First-principles data

crystal & symmetry & method & remark & ΔE_mix vs. R3 InGa₃O₆ and R3 InAl₃O₆ [meV per atom] \\
\hline
InAl2GaO6 & R3 & LDA & doubtful: it includes the strain energy of another functional's geometry & -3.009 \\